Calculated properties

When gas-phase Al(CH3CH(CH3)O)(CH3)F + HF → Al(CH3CH(CH3)O)F2 + CH4 is calculated with transition-state theory with Eckart tunneling on ωB97M-V//ωB97X-D3(BJ) (remark: this method missed its lab check on rates; overstated, as the saddle lies below the reactants), the log10 of the high-pressure-limit rate constant (cm³ molecule⁻¹ s⁻¹) at 100 °C is -11.5, the log10 of the high-pressure-limit rate constant (cm³ molecule⁻¹ s⁻¹) at 200 °C is -11.8, the log10 of the high-pressure-limit rate constant (cm³ molecule⁻¹ s⁻¹) at 300 °C is -12.0 and the log10 of the high-pressure-limit rate constant (cm³ molecule⁻¹ s⁻¹) at 400 °C is -12.1.
When the etch step (*N)SiF3 + HF(g) + H2O(g) → *NH + H2O(g) + SiF4(g) (HF breaking the last Si-N back bond, with H2O as the proton's relay; once the site has reacted with 2 HF) on β-Si3N4(0001) with 6.0 F and 6.0 NH per nm² (1.50 nm² cell) is calculated with RPBE//r2SCAN+rVV10 (remark: not checked against measurements), the co-adsorption energy of the two reactant molecules (negative if bound) is -0.36 eV, the reaction energy ΔEr (free reactants → free products) is -1.35 eV, the energy of the adsorbed products relative to the separated reactants is -1.25 eV and the energy change on desorption of both gaseous product molecules is -0.10 eV.